## TiCu [Pnma, no. 62], (100) surface plane, d_slab = 10.4 Å
PBE results
work function: 3.5 eV

## ZrNi5 [F-43m, no. 216], neutral Zr on the Ni site (16-fold site), supercell of 24 atoms
optB88-vdW results
density of states within about 0.4 eV of the Fermi level: 0.799 states/eV per atom

## VWN2 [Pmm2, no. 25], Nb incorporated on the vanadium sublattice, 1 out of 8
PBEsol results
density of states within about 0.4 eV of the Fermi level: 0.438 states/eV per atom

## YCu [Pm-3m]
LDA results
density of states within about 0.4 eV of the Fermi level: 0.711 states/eV per atom